DFT results

r2SCAN gives the nitrogen-silicon pair (N_O–Si_Hf) in monoclinic hafnium oxide (P21/c, No. 14) (defect charge -1, O site with CN = 4, C1 point symmetry) a ⟨d(Si–O)⟩ over 3 O neighbors of the defect Si of 1.677 angstrom, a N-Si bond distance at the defect site of 1.757 angstrom and a total spin moment m_spin of 0 μB.